Calculations on a chlorine interstitial defect in theta-aluminum(III) oxide (minimum-energy geometry along the jump path) with DFT-r2SCAN (remark: a rival form or path lies close; not checked against measurements) yield a relaxation volume at charge +1, Fermi level at the top of the valence band of 17.1 Å³ and a V_rel (q = +1, EF = CBM) of 24.3 Å³.
With DFT-HSE06, we obtain for an O vacancy near the interface of amorphous Al2O3 on ZnO(11-20) (5.5 Å into the ZnO from interface 1, at a site bonded to 4 Zn) (remark: one site in one model) a total spin moment in charge state +2 of 0.00 μB and a shortest Zn···Zn separation across the vacancy, charge state +2 of 3.90 Å.
With transition-state theory on rev-vdW-DF2 with r2SCAN+rVV10's prefactor, we obtain for one adsorbed O atom on the bare (110) surface of NiAl (remark: the same calculation in r2SCAN+rVV10 missed its lab check on barriers) a hopping rate per path in the easiest direction at 25 °C of 0.0015 s⁻¹, a hopping rate per path in the easiest direction at 100 °C of 2.2 s⁻¹, a hopping rate per path in the easiest direction at 250 °C of 8900 s⁻¹ and a hopping rate per path in the easiest direction at 400 °C of 890000 s⁻¹.
With r2SCAN+rVV10//rev-vdW-DF2, we obtain for the step N2H4* → NH2NH* + H* on p-cymene-precovered Ru(10-15) (0.6 p-cymene/nm²) (1.69 nm² cell, cymene: p-cymene) (remark: the same calculation in rev-vdW-DF2 missed its lab check on clean surfaces' barriers; the search may have missed a lower arrangement of the layer; the clean surface's cell may differ in width) a transition-state destabilisation relative to the clean surface, both energies referenced to the gas (positive = less stable) of 0.12 eV.
With DFT-r2SCAN, we obtain for niobium on the zirconium site adjacent to a hydrogen interstitial defect in monoclinic zirconium(IV) oxide (space group P21/c) (charge state 0) a Bader partial charge q on one oxygen atom lying 2.9 Å from the defect center of -1.33 e, a mean Bader charge per atom for 3 O atoms lying 3.0 Å from the defect center of -1.31 e, a Bader partial charge q on one zirconium atom lying 3.2 Å from the defect center of 2.66 e, a Bader partial charge q on one zirconium atom lying 3.5 Å from the defect center of 2.66 e, a Bader partial charge q on one oxygen atom lying 3.6 Å from the defect center of -1.36 e and a Bader partial charge q on one zirconium atom lying 3.6 Å from the defect center of 2.66 e.
Calculations on Ga on Hf's site next to a vacancy of O in HfZrO4 (space group Pc) (on the O site with 2 Hf + 1 Zr neighbours at a mean 2.11 Å, net spin 1 μB at charge -2 and 0 μB at charge -3) with HSE06 + one-dimensional multiphonon theory (remark: it has rearranged away from the named sites; such values missed their lab check badly, and real capture can be far faster) yield an electron-capture cross section of the -2 charge state at 300 K, direct multiphonon process of 9.8e-20 cm², an electron-capture cross section of the -2 charge state at 150 K, direct multiphonon process of 6.8e-21 cm², an electron-capture cross section of the -2 charge state at 450 K, direct multiphonon process of 3.4e-19 cm², a direct multiphonon rate coefficient for electron capture at T = 300 K into the defect with initial charge q = -2 of 8.5e-13 cm³/s and a local Arrhenius activation energy of the electron-capture cross-section σn at about 300 K, trap charge -2 before capture of 0.09 eV.
With DFT-r2SCAN, we obtain for an O atom (bonded to 2 Ga and 2 Zn; 3.45 Å from the defect) at an O vacancy holding two H (charge +2; as one H on metal and a hydroxyl; the missing O was bonded to 2 In and 1 Zn; nearest metals In at 1.8 Å, Zn at 2.5 Å, Zn at 2.7 Å, In at 2.8 Å and Zn at 3.2 Å) in a-InGaZnO (In:Ga:Zn = 2:1:2) (remark: not checked against measurements; a learned potential made the glass; the structure isn't a minimum in HSE06; includes a lasting rearrangement of the glass; without the cell's charged background, about 0.2 eV higher per unit of positive charge; with the core hole its sign may differ) an initial-state ΔBE(O 1s) vs. the O mean in the defect-free film of 0.52 eV and an O 1s binding energy shift in the initial-state approximation, relative to the same atom without the defect of 0.36 eV.
With r2SCAN with semicore states, we obtain for an O atom (bonded to 3 In and 1 Zn at 2.11 to 2.20 Å) in a-InGaZnO (In:Ga:Zn = 1:2:1) (undefected host, quenched structure no. 8) (remark: such values missed their lab check; a learned potential made the glass) a ¹⁷O quadrupolar coupling constant C_Q of -1.91 MHz.
With r2SCAN+rVV10, we obtain for Ga-doped rutile TiO2 with 1 Ga replacing Ti and 1 interstitial Li per 16 formula units (lowest-energy arrangement identified, zero stress, space group Cm (No. 8), axes of the ideal rutile cell with a ≤ b) (remark: not checked against measurements; the rutile cell can't hold a distortion that may lower it) a lattice parameter a of 4.580 Å, a b-axis lattice constant of 4.645 Å, a c-axis length of 2.946 Å, a volume per f.u. of 31.33 Å³ and a maximum deviation of the cell angles from 90° of 0.4 °.
With DFT-HSE06, we obtain for a silicon-on-nitrogen antisite defect adjacent to a silicon-on-nitrogen antisite defect in β-trisilicon tetranitride (charge -1, spin 1/2, on the N site with 3 Si at a mean 1.73 Å and the N site with 3 Si at a mean 1.73 Å, about C1 symmetry, nucleus: N with 3 Si at 1.69 to 1.77 Å, 1.77 Å from the atom with the most spin) (remark: this charge is never the stable one) a local p-channel spin population (PAW-sphere projection) of 0.063 electrons.
Calculations on cobalt on the scandium site in cubic scandium sesquioxide (space group Ia-3) (8a site, CN = 6 (O), d_avg = 2.12 Å) with DFT-r2SCAN yield a Bader charge of the Co atom in charge state +2 of 1.80 e, a Bader charge of the Co atom in charge state +1 of 1.70 e, a Bader charge of the Co atom in charge state -1 of 1.37 e and a Bader charge of the Co atom in charge state -2 of 0.90 e.
Calculations on the gas-phase proton-transfer ligand exchange between WO2Cl2 and CH3C(O)OH forming WO2(CH3C(O)O)Cl + HCl with transition-state theory with Eckart tunneling on CCSD(T)//ωB97X-D3(BJ) (remark: the same calculation in ωB97M-V missed its lab check on rates; a lower saddle may exist; its basis overbinds saddles with such heavy atoms, so the barrier is probably too low) yield a log10 k at 100 °C (high-pressure limit, k in cm³ molecule⁻¹ s⁻¹) of -18.1, a log10 k at 200 °C (high-pressure limit, k in cm³ molecule⁻¹ s⁻¹) of -17.4, a log10 k at 300 °C (high-pressure limit, k in cm³ molecule⁻¹ s⁻¹) of -17.0 and a log10 k at 400 °C (high-pressure limit, k in cm³ molecule⁻¹ s⁻¹) of -16.6.
Calculations on the ligand transfer F* + SiCl2(CH3)2 → Cl* + SiFCl(CH3)2, which hands Cl to a top Pb atom (originally bonded to 7 F) on β-PbF2(111) (1.35 nm² cell) with r2SCAN+rVV10 (remark: not checked against measurements) yield an energy of the lowest-energy bound state located relative to the separated reactants of -1.58 eV.
Calculations on a single W atom adsorbed at an A-type, square-microfaceted step of Re(0001) with transition-state theory on RPBE with r2SCAN+rVV10's prefactor (remark: the same calculation in r2SCAN+rVV10 missed its lab check on barriers) yield a Γ_hop per path on the terrace at 25 °C of 18000 s⁻¹, a Γ_hop per path on the terrace at 100 °C of 760000 s⁻¹, a Γ_hop per path on the terrace at 250 °C of 5.7e+07 s⁻¹ and a Γ_hop per path on the terrace at 400 °C of 6.1e+08 s⁻¹.
With B3LYP-D4/C-PCM, we obtain for TS2 of the water-mediated Si-Si bond cleavage in aqueous solution for the silicon model cluster Si(SiH3)(OH)2-SiH3 (6 further explicit waters, in pure water, associative path; at this point: Si-Si breaks) a distance between the central Si and the leaving Si of 3.010 Å and an abs(ν_imag) of 107 cm⁻¹.
With transition-state theory with Eckart tunneling on r2SCAN-D4//ωB97X-D3(BJ), we obtain for the exchange reaction HfF4(g) + SiCl4(g) → HfClF3(g) + SiCl3F(g) (remark: not checked against measurements; part of the path wasn't followed, so the barrier may be higher) a log10 k at 100 °C (high-pressure limit, k in cm³ molecule⁻¹ s⁻¹) of -21.0, a log10 k at 200 °C (high-pressure limit, k in cm³ molecule⁻¹ s⁻¹) of -19.6, a log10 k at 300 °C (high-pressure limit, k in cm³ molecule⁻¹ s⁻¹) of -18.7 and a log10 k at 400 °C (high-pressure limit, k in cm³ molecule⁻¹ s⁻¹) of -18.1.